Crystal & Case & Functional & Remark & Core-level P 2p binding-energy shift (relative to the perfect crystal) [eV] & Initial-state part of the P 2p shift (relative to the perfect crystal) [eV] & Final-state (screening) part of the P 2p shift (relative to the perfect crystal) [eV] \\
\hline
ZB indium monophosphide & pair made of Mg replacing In and P on the In site, charge -1, atom: P with 3 P at 2.21 to 2.26 Å, part of the defect & r2SCAN ΔSCF & such values missed their lab check, which had only other elements; one k-point can split like atoms by about 0.3 eV & 1.41 & 1.23 & 0.18 \\